Calculated properties

isolated slab with 4 metal-atom layers built from bulk ferroelectric Pca21 ZrO₂ in the (100) orientation, polar axis c, in-plane lattice relaxed, with areas as cut, bare by r²SCAN+rVV10 (remark: not checked against measurements) → ⟨dM–O⟩ for μ_2-O at the lower-E_vac surface 2.01 Å, average Bader charge of 2-fold cation-coordinated oxygen at the lower-vacuum-level surface -1.26 e, ⟨dM–O⟩ for μ_3-O at the lower-E_vac surface 2.11 Å, average Bader charge of 3-fold cation-coordinated oxygen at the lower-vacuum-level surface -1.34 e, ⟨dM–O⟩ for μ_4-O at the lower-E_vac surface 2.23 Å, average Bader charge of 4-fold cation-coordinated oxygen at the lower-vacuum-level surface -1.36 e
a free-standing (-101) film of 8 cation layers cut from monoclinic (P21/c) HfO2, at -1.5% biaxial strain, bare by r²SCAN+rVV10 (remark: not checked against measurements) → mean bond length of surface oxygen with 2 cation neighbours 2.02 Å, average Bader charge of 2-fold coordinated surface O -1.26 e, mean bond length of surface oxygen with 3 cation neighbours 2.09 Å, average Bader charge of 3-fold coordinated surface O -1.30 e
substrate-free Hf₀.₅Zr₀.₅O₂ film 4 cation layers thick, cut parallel to the (001) plane of the antipolar Pbca crystal, indexed on a 10.0 × 5.2 × 5.1 Å cell, Hf and Zr in alternate planes, bare by r²SCAN+rVV10 (remark: not checked against measurements) → mean bond length of surface oxygen with 2 cation neighbours 2.00 Å, average Bader charge of 2-fold coordinated surface O -1.26 e, mean bond length of surface oxygen with 3 cation neighbours 2.12 Å, average Bader charge of 3-fold coordinated surface O -1.32 e, mean bond length of surface oxygen with 4 cation neighbours 2.23 Å, average Bader charge of 4-fold coordinated surface O -1.36 e